Nb$_2$O$_5$ in non-crystalline form, reaction Nb-O + NH3 → Nb-NH2 + H-O of one molecule with one Nb-O bond, product of attack on a representative 2 Å Nb–O bond, attacked Nb initially coordinated by 6 O, leaving O by 2 Nb at 148° to that bond / r2SCAN+rVV10 (remark: a learned potential made the glass; other bonds change too; the attacked bond doesn't fully break) / Bader effective charge of the Nb being attacked 2.84 e / Bader charge on the leaving O atom -1.25 e / Bader charge q of the N from the incoming molecule -1.37 e / q$_{Bader}$(transferred H) 0.65 e